According to TASK, V_O + N near the interface of a-La2O3 on a-SiO2 (1.8 Å into the amorphous La2O3 from interface 1) (remark: one site in one model; a metastable level in HSE06; the passivant doesn't stay bonded at the defect; includes a wider rearrangement of the stack; an unsure charge correction; its depth differs with its charge; the same calculation in HSE06 missed its lab check) has a thermodynamic transition level ε(+4/+3) relative to the valence band maximum of amorphous La2O3 of 1.76 eV.